Calculated properties

HSE12 gives AsClSr2 (No. 166) a calculated minimum direct band gap of 2.314 eV and a harmonic average of the effective mass of holes over crystal directions of 0.681 m_e.
r2SCAN-L predicts that B2NP (No. 122) (+2% [100] uniaxial strain) has a calculated minimum direct band gap of 2.472 eV.
hybrid DFT (HSE06) predicts that K2MgHfTe4 (I-42m) has a calculated minimum direct band gap of 2.597 eV.
hybrid DFT (HSE06) predicts that O3Rb2Te (No. 150) ((0001) in-plane biaxial strain of +0.75%) has a calculated minimum direct band gap of 4.975 eV, an E(ε) − E(0) of 0.433 meV atom⁻¹ and a mean in-plane normal stress in the tension-positive convention of 0.388 GPa.
hybrid DFT (HSE06) gives MnSTe (No. 216) a calculated minimum direct band gap of 0.452 eV.
hybrid DFT (HSE06) predicts that ordered Cs0.8K0.2F (No. 79) has a calculated minimum direct band gap of 7.429 eV.
hybrid DFT (HSE06) predicts that Al3NP2 (Imm2) has a calculated minimum direct band gap of 1.036 eV.
GW (G0W0@HSE06) gives GeN8Sc6Zn (No. 111) a calculated minimum direct band gap of 3.315 eV.
Experiment gives unstrained BeO (P63mc) a band gap of 10.6 eV. PBE0-1/3 gives wurtzite BeO (No. 186) (+4.5% shear deformation between [1-100] and [11-20]) a calculated minimum direct band gap of 11.12 eV.
DD-RSH-CAM gives BrOSb (No. 129) a calculated minimum direct band gap of 3.029 eV.
DSH gives Rb3ScBr6 (R-3) a calculated minimum direct band gap of 7.272 eV.
r2SCAN0 predicts that AgInO8Se2 (No. 12) has a calculated minimum direct band gap of 4.056 eV.